formula, case, theory, remark, result
As vacancy with added H near the Al₂O₃/As-terminated GaAs(001) interface, "0.7 Å into the GaAs from interface 1, the upper As-terminated (001) face of GaAs against Al2O3", HISS, one site in one model; includes a wider rearrangement of the stack; the defect moves or rebonds away from this site; its depth differs with its charge; not checked against measurements, binding energy (positive if bound) relative to a free H atom (charge -1 before and after) 2.88 eV; binding energy (positive if bound) relative to a free H atom (Fermi level at mid-gap of GaAs) 3.08 eV; binding energy (positive if bound) relative to a free H atom (Fermi level at the CBM of GaAs) 2.88 eV
reaction Co(tmeda)Cl2* → Co(CH3N(CH2)CH2CH2N(CH3)CH3)Cl2* + H* on Si-terminated CoSi2(111) precovered with 2.7 N(CH3)2 per nm², "1.49 nm² cell, tmeda: tetramethylethylenediamine", harmonic transition-state theory on rev-vdW-DF2, "this method missed its lab check on clean surfaces' barriers; a bond is so stretched that an adsorbate may be little more than its pieces; includes a transfer of charge that depends on the cell, and is probably overstated; may be too fast, as any rise to the separated fragments isn't counted; further bonds break past the saddle", log10 of the forward rate constant in s⁻¹ (200 °C) -6.5; log10 of the forward rate constant in s⁻¹ (300 °C) -3.1; log10 of the forward rate constant in s⁻¹ (400 °C) -0.8
amorphous Si3N4 with 4.3 NH2 and 4.3 NH per nm², "C atom (in a molecule with no bond to the surface; bonded to 3 F and C; one of 2 alike) of intact adsorbed hexafluoroacetylacetone (enol), coverage 0.86 per nm²", r2SCAN ΔSCF on r2SCAN+rVV10 geometries, "its lab check passed, but had no case like this; one small patch, and a learned potential made the glass; the surface is metastable, as it has a lower form; at best metastable, as a reacted form is lower; less sure, as electrons probably drifted into a level that the hole pulls down", "core-level C 1s binding energy (from the vacuum level of the adsorbate-free surface, calibrated to one measured line) 296.86 eV"
gas-phase reaction W(OH)₂Cl₃ + H₂O → W(OH)₃Cl₂ + HCl, -, transition-state theory with Eckart tunneling on CCSD(T)//ωB97X-D3(BJ), "the same calculation in ωB97M-V missed its lab check on rates; strong spin-orbit coupling is left out; its basis overbinds saddles with such heavy atoms, so the barrier is probably too low", "log10 of the rate constant in cm³ molecule⁻¹ s⁻¹ (100 °C, high-pressure limit) -15.3; log10 of the rate constant in cm³ molecule⁻¹ s⁻¹ (200 °C, high-pressure limit) -15.0; log10 of the rate constant in cm³ molecule⁻¹ s⁻¹ (300 °C, high-pressure limit) -14.8; log10 of the rate constant in cm³ molecule⁻¹ s⁻¹ (400 °C, high-pressure limit) -14.6"
"cadmium-doped c-BN (F-43m) (Cd on 3.12% of B sites, 2.7×10²¹ Cd atoms per cm³)", "periodic array of neutral dopants, at the undoped r2SCAN lattice, no spin-orbit coupling", LAK on r2SCAN geometries, not checked against measurements; the valence band edge is ill-defined, calculated mean energy of the second-lowest minority-spin impurity band in the gap (above the valence band edge) 0.83 eV; calculated bottom of the second-lowest minority-spin impurity band in the gap (above the valence band edge) 0.74 eV; calculated top of the second-lowest minority-spin impurity band in the gap (above the valence band edge) 0.96 eV; filling of the second-lowest minority-spin impurity band in the gap 51 %; share on Cd of the second-lowest minority-spin impurity band in the gap 21 %; share on Cd's neighbors of the second-lowest minority-spin impurity band in the gap 43 %
gaseous Si(OMe)3(acac), name: (acetylacetonato)trimethoxysilane, binary-encounter-Bethe (BEB) theory on G0W0 levels//ωB97X-D3(BJ), not checked against measurements, electron energy at the peak of the ionization cross section 80 eV
titanium diffusing along a symmetric Σ3 (111)[1-10] tilt boundary in FCC iridium, -, r2SCAN, this method missed its lab check, migration barrier of the pair of substitutional Ti and a vacancy on Ir sites (along [1-10]) 2.56 eV; migration barrier of the pair of substitutional Ti and a vacancy on Ir sites (along [11-2]) 2.56 eV
adsorbate-free Ge(100) with tilted dimers in a p(2×2) arrangement, "band of the Ge-O stretch of O bonded to Ge and Mo (one mode per cell) at the reacting site before the step MoO2Cl* → MoO2* + Cl* (earlier: MoO2Cl2 dissociates at its bond to Cl), 1.3 nm² cell", PBEsol, -, harmonic wavenumber 463 cm-1
"fluorinated m-HfO₂(-111), F areal density 18.3 × 10¹⁴ cm⁻²", "reaction Hf(acac)* + 3 F* → Hf vacancy + HfF3(acac)(g) at a top Hf atom (originally bonded to 6 F; already out on the surface, 6.3 Å from its lattice site), in a rebuilt form of the surface, 1.31 nm² cell", rev-vdW-DF2//r2SCAN+rVV10, "not checked against measurements; the surface has many rebuilt forms, and lower ones may exist; the surface is metastable, as it has a lower form", desorption energy of the etch product 2.59 eV
pristine m-HfO₂(001), "ordered monolayer of the carboxylic acid C13H10O2 (R-COOH → RCOO* + H*, R = biphenyl-4-yl, H* on a surface anion), 3.79 molecules per nm², 2 per cell", rev-vdW-DF2, not checked against measurements; the surface may rebuild to a lower form; includes a rearrangement of the surface, "reaction energy per molecule (from the uncoated surface and the gas, negative if favourable) -3.03 eV; reaction energy per area (from the uncoated surface and the gas, negative if favourable) -11.5 eV/nm²"
amorphous HfO2 on amorphous InGaZnO4, In atom (bonded to 3 O at 2.11 to 2.25 Å and 1 Ga at 2.64 Å; 3.3 Å from the defect's centre; 6.2 Å into the amorphous InGaZnO4 from the other interface) at an O vacancy with added 2 H (charge +2; 5.1 Å into the amorphous InGaZnO4 from the interface) in a stack, PBEsol ΔSCF on HSE06 geometries, atoms' shifts narrowly missed their lab check; one small model of the interface; includes a wider rearrangement of the stack; the passivant doesn't stay bonded at the defect, core-level In 3d binding-energy shift (relative to the mean line inside the amorphous InGaZnO4 without the defect) 0.48 eV; initial-state part of the In 3d shift (relative to the mean line inside the amorphous InGaZnO4 without the defect) 0.79 eV; final-state (screening) part of the In 3d shift (relative to the mean line inside the amorphous InGaZnO4 without the defect) -0.31 eV
"amorphous mixed oxide of indium, gallium and zinc in the atomic proportions 5:1:6", "O atom (bonded to 1 In and 3 Zn; 2.89 Å from the defect) at an O vacancy holding one H (charge -1; as H on metal; the missing O was bonded to 1 In and 2 Zn; nearest metals Zn at 1.9 Å, Zn at 2.0 Å, In at 2.4 Å, In at 2.7 Å and Zn at 2.8 Å)", r2SCAN, "not checked against measurements; a learned potential made the glass; metals trap two of the electrons, and in HSE06 such forms are almost never as stable as charge +1; without the cell's charged background, about 0.2 eV higher per unit of positive charge; with the core hole its sign may differ", initial-state O 1s binding-energy shift (relative to its element's mean in the defect-free film) 0.21 eV; initial-state O 1s binding-energy shift (relative to the same atom without the defect) 0.09 eV
amorphous indium gallium oxide with an atomic In:Ga ratio of 1:1, "O atom (bonded to 1 In and 2 Ga; 3.35 Å from the defect) at an O vacancy (charge 0; the missing O was bonded to 2 In and 1 Ga; nearest metals Ga at 1.6 Å, In at 2.0 Å, In at 2.3 Å, In at 3.6 Å and In at 3.7 Å)", HSE06 on r2SCAN geometries, such values missed their lab check; a learned potential made the glass, quadrupole coupling C_Q of ¹⁷O 5.17 MHz
amorphous Al2O3 on amorphous InGaZn4O7, added O atom (bonded to 2 Al at 1.75 to 1.83 Å and 1 In at 2.29 Å; 1.4 Å into the amorphous Al2O3 from the interface) at interstitial O (charge 0; 1.4 Å into the amorphous Al2O3 from the interface) in a stack, HSE06 ΔSCF, atoms' shifts narrowly missed their lab check; one small model of the interface; includes a wider rearrangement of the stack; atoms move off their sites, core-level O 1s binding-energy shift (relative to the mean line inside the amorphous Al2O3 without the defect) -0.19 eV
amorphous indium zinc oxide with an atomic In:Zn ratio of 1:5, "O atom (bonded to 4 Zn; 3.47 Å from the defect) at an O vacancy (charge +2; the missing O was bonded to 1 In and 3 Zn; nearest metals Zn at 1.7 Å, Zn at 1.9 Å, Zn at 2.5 Å, In at 2.7 Å and Zn at 3.3 Å)", LAK on r2SCAN geometries, such values missed their lab check; a learned potential made the glass; includes a lasting rearrangement of the glass, quadrupole coupling C_Q of ¹⁷O 2.78 MHz
bare Al(111), "reaction AlCl3 → AlCl2* + Cl* (dissociative adsorption), 1.10 nm² cell", r2SCAN+rVV10, -, zero-point correction to the activation barrier (from the adsorbed state) -0.02 eV; zero-point correction to the transition-state energy (relative to the separated reactants) -0.02 eV; zero-point correction to the adsorption energy before reaction 0.00 eV; zero-point correction to the reaction energy (from the separated reactants to the product) -0.01 eV